DFT results

r2SCAN+rVV10 predicts that BiNd2Sb (R-3m) has a volume per atom of 33.2 Å3/atom. r2SCAN+rVV10 predicts that Sc3Ga4 (Immm) has a volume per atom of 18.4 Å3/atom.